First-principles data

* amorphous indium-zinc oxide (2:1 In:Zn), In atom (bonded to 6 O; 3.67 Å from the defect) at interstitial H (charge -1; as a hydroxyl; nearest metals Zn at 2.3 Å, Zn at 2.4 Å, Zn at 2.7 Å, In at 2.7 Å and In at 3.0 Å): HSE06 on r2SCAN geometries (remark: such values missed their lab check, which had only other elements; a learned potential made the glass; it may ionize in a larger cell; metals trap two of the electrons, and in HSE06 such forms are almost never as stable as charge +1) nuclear quadrupole interaction constant C_Q(¹¹⁵In) -347 MHz
* amorphous indium-zinc oxide (5:1 In:Zn), O atom (bonded to 3 In and 1 Zn; 2.43 Å from the defect) at an O vacancy holding two H (charge +2; as one H on metal and a hydroxyl; the missing O was bonded to 3 In; nearest metals In at 2.0 Å, In at 2.3 Å, In at 2.7 Å, Zn at 2.8 Å and In at 3.5 Å): r²SCAN (remark: not checked against measurements; a learned potential made the glass; without the cell's charged background, about 0.2 eV higher per unit of positive charge; with the core hole its sign may differ) initial-state O 1s core-level shift (CLS) from the mean O binding energy in the defect-free film 0.70 eV, O 1s binding energy shift without final-state effects, relative to the same atom in the absence of the defect 0.11 eV
* tetragonal (P42/nmc) Hf0.25Zr0.75O2 with Mg on 6.25% of the cation sites and compensating vacancies on 3.12% of the O sites, stress-free, one quasi-random Zr23Hf7Mg2O62 cell: r²SCAN (remark: not checked against measurements; the tetragonal cell is distorted, and is tetragonal only on average) mean optical dielectric constant 4.83
* bare Ag(111), ordered monolayer of the sulfonic acid C8H18O3S (R-SO3H → RSO3* + ½ H2, R = octyl), 3.47 molecules per nm², 1 per cell: optB88-vdW on rev-vdW-DF2 geometries (remark: not checked against measurements; noisy by about 0.05 eV) work function of the bare surface 4.82 eV
* saddle point for the gas-phase MoOCl$_{4}$ + HBr → Mo(OH)BrCl$_{4}$ addition, singlet pathway: ωB97X-D3(BJ) abs(ν$_{imag}$) 1325 cm⁻¹, sum of Hirshfeld atomic charges Σq over the fragment from reactant 1 0.02 e
* amorphous HfO$_{2}$ on an amorphous InGaZn$_{4}$O$_{7}$ substrate, O atom (bonded to 1 Ga at 1.85 Å and 3 Zn at 2.06 to 2.18 Å; 4.9 Å from the defect's centre; 5.9 Å into the amorphous InGaZn4O7 from the other interface) at an O vacancy (charge +2; 5.5 Å into the amorphous InGaZn4O7 from the interface) in a stack: r2SCAN ΔSCF on HSE06 geometries (remark: atoms' shifts narrowly missed their lab check; one small model of the interface; includes a wider rearrangement of the stack) O 1s binding energy shift relative to the average inside the defect-free amorphous InGaZn$_{4}$O$_{7}$ 0.55 eV
* RhAl in Pm$\bar{3}$m, Ag diffusing by the vacancy mechanism, Al-site substitutional–vacancy pair, vacancy also on the Al site: PBEsol on r2SCAN geometries (remark: not checked against measurements; activation energies built on it missed their lab check) migration barrier in all three dimensions 2.60 eV, highest saddle-point energy for solute jumps, relative to the most stable solute–vacancy pair 2.60 eV
* clean amorphous HfO$_{2}$, surface O atom (bonded to H and 2 Hf; donating an H bond to O; 0.2 Å above the adsorbate-free surface's top heavy atom) beside reacted H2O (split into OH (on Hf) and H (on O)), 0.84 nm⁻² coverage: HSE06 ΔSCF on r2SCAN+rVV10 geometries (remark: its lab check passed, but had no case like this; one small patch, and a learned potential made the glass; other products may be lower) BE(O 1s) relative to E$_{vac}$ of the surface prior to adsorption (single-line experimental calibration) 537.02 eV, ΔE$_{B}$(O 1s) relative to the substrate line 1.40 eV
* interstitial F at the metastable form of the coincidence interface of Al3Sc(111) with N-terminated wurtzite AlN(000-1), 1.16 nm² of interface per solute atom, surface cell ratio 4:13, relative rotation 13.9°, residual AlN strain 3.2% / 3.2%: RPBE (remark: the same calculation in r2SCAN missed its lab check; an idealized interface, with no sites tried inside the AlN; the clean interface may be only metastable; the conductor would break within itself first; the fracture surfaces are metastable; includes a transfer of charge that parted faces wouldn't have) free-surface minus interface segregation energy per solute atom (Rice-Wang, negative = embrittling), with the solute on the AlN fracture surface 1.39 eV
* unpassivated silicon (100) in the p(2×2) tilted-dimer structure, C atom (in C4H10N; bonded to 2 H, N and C; one of 2 alike) of reacted SiH2(NEt2)2 (split into C4H12NSi (on Si) and C4H10N (on Si)), 0.42 nm⁻² coverage: HSE06 ΔSCF on r2SCAN+rVV10 geometries (remark: not checked against measurements; other products may be lower) C 1s binding energy shift relative to the C bonded to 2 H, N and C in SiH2(NEt2)2 vapor -0.74 eV
* GaN, Mn–H defect pair (Mn$_{\mathrm{Ga}}$–H$_{\mathrm{i}}$), most favourable atomic arrangement for each defect charge: DD-r2SCAN (remark: not checked against measurements) (+/0) defect level above the top of the valence band 1.29 eV, pressure coefficient of ε(+1/0) − E$_{V}$ 11 meV/GPa, d(E$_{C}$ − E$_{T}$)/dp, +1/0 level 26 meV/GPa
* amorphous 2:3:1 indium-gallium-zinc oxide, O atom (bonded to 2 Ga and 1 Zn at 1.86 to 1.95 Å), defect-free, melt-quenched sample 7: r2SCAN with semicore states (remark: such values missed their lab check; a learned potential made the glass) oxygen-17 quadrupolar coupling C_Q 5.07 MHz
* amorphous 4:1:1 indium-gallium-zinc oxide, O atom (bonded to 3 In; 3.79 Å from the defect) at an O vacancy holding one H (charge +1; as H on metal; the missing O was bonded to 3 In; nearest metals In at 2.1 Å, In at 2.2 Å, In at 2.9 Å, In at 3.7 Å and In at 3.7 Å): LAK on r2SCAN geometries (remark: such values missed their lab check; a learned potential made the glass) oxygen-17 quadrupolar coupling C_Q 4.99 MHz
* antiferrodistortive SrTiO$_{3}$, substitutional Co impurity at the Ti site (Co$_{\mathrm{Ti}}$), charge -1, spin 2, about C1 symmetry, nucleus: Ti with 6 O at 1.87 to 2.04 Å, 3.88 Å from the atom with the most spin: r2SCAN on HSE06 geometries (remark: not checked against measurements; the ground state is unsure; some of the distortion may be the host's own) ⁴⁷Ti quadrupolar coupling constant -13.7 MHz
* GaP, substitutional Sn impurity at the P site (Sn$_{\mathrm{P}}$), charge 0, spin 1/2, about C1 symmetry, nucleus: Sn with 4 Ga at 2.52 to 2.66 Å, part of the defect and with the most spin: r2SCAN on HSE06 geometries (remark: the isotropic part lacks core polarization) isotropic ¹¹⁹Sn hyperfine coupling constant A$_{iso}$ 392 MHz, anisotropic ¹¹⁹Sn hyperfine coupling constant b (A∥ = a + 2b) -296 MHz
* zinc-blende-type BeO alloyed with Zn at a cation fraction of 50%, fully relaxed, single Be$_{24}$Zn$_{24}$O$_{48}$ SQS: r2SCAN+rVV10 average Bader charge per Be atom 1.76 e, average Bader charge per Zn atom 1.27 e, average Bader charge per O atom -1.52 e